DFT results

## Al6CuPt3 in #156, neutral Cu on the Al site (CuAl) (site 5 of 6), supercell of 40 atoms
HSE06 hybrid DFT results
average DOS within approximately ±0.4 eV of the Fermi level: 0.167 states/eV per atom

## (1 1 0)-oriented Ru5Si4Ti surface in #123, thickness t = 8.3 Å
r2SCAN meta-GGA results
surface formation energy: 1.85 J m⁻²

## ordered Ta0.5Nb1.5O5 in #1
HLE16 results
calculated widest DOS gap near the Fermi level EF: 2.424 eV
calculated E_gap (HOMO-LUMO): 2.424 eV

## ordered SnSe0.25S0.75 in #8
mBEEF results
remark: doubtful: it includes the strain energy of another functional's geometry
enthalpy of mixing ΔH_mix from the Cmcm end members SnSe and SnS: -0.383 meV per atom

## AgGa2Pt in #26
r2SCAN+SOC results
remark: doubtful
average DOS within approximately ±0.4 eV of the Fermi level: 0.246 states/eV per atom

## ordered PtSSe0.75Te0.25 in #6, Sb incorporated on the S sublattice (SbS) (site 3 of 4), 1 out of 8
mBEEF results
average DOS within approximately ±0.4 eV of the Fermi level: 0.205 states/eV per atom

## (0 0 1)-oriented Hf2Sn surface in #139, thickness t = 14.4 Å
vdW-DF-C09 results
remark: doubtful: it includes the strain energy of another functional's geometry
surface formation energy: 3.00 J m⁻²

## CuGaMg3Y3Zn in #143, neutral missing Y atom (VY), supercell of 27 atoms
r2SCAN meta-GGA results
average DOS within approximately ±0.4 eV of the Fermi level: 0.724 states/eV per atom

## IrPtSi2Zr2 in #31, neutral Pt on the Si site (PtSi) (next to 3 Ir, 1 Pt and 5 Zr), supercell of 24 atoms
DFT (PBEsol) results
average DOS within approximately ±0.4 eV of the Fermi level: 0.529 states/eV per atom

## Pt2S5TaTe in #8
r2SCAN+D3(BJ) results
mean S–neighbor distance (3 nearest neighbors): 2.451 Å

## (1 1 0)-oriented AgAu surface in #51, thickness t = 12.2 Å
r2SCAN+SOC results
WF: 4.64 eV

## (1 0 1)-oriented Bi2Ga2Sn surface in #139, thickness t = 7.5 Å
MACE-MPA-0 (machine-learned potential) results
surface formation energy: 0.24 J m⁻²

## BFeY in #129
PBEsol+DMFT results
calculated Eg: 0.00 eV

## strontium gallate in #122, neutral missing O atom (VO), supercell of 28 atoms
r2SCAN meta-GGA results
calculated widest DOS gap near the Fermi level EF: 2.616 eV
calculated E_gap (HOMO-LUMO): 2.616 eV
measured: undoped SrGa2O4 (phase not stated): optical gap 4.7 eV (optical absorption)

## (10-11)-oriented Au4NiSn10 surface in #166, thickness t = 7.9 Å
SOGGA results
remark: doubtful: it includes the strain energy of another functional's geometry
surface formation energy: 0.69 J m⁻²

## AuCuNi2 in #119, neutral missing Au atom (VAu), 32-site supercell, all Δμ = 0 relative to the elemental phases
DFT (PBEsol) results
defect formation enthalpy ΔHf: 1.97 eV